Simulation summary

| Compound | Space group | Functional | Remark | Excess enthalpy over a mechanical mixture of R-3c Sc2O3 and R-3c Ga2O3 [meV atom⁻¹] |
|---|---|---|---|---|
| ScGa3O6 | R3 | PBE | doubtful: it includes the strain energy of another functional's geometry | 20.86 |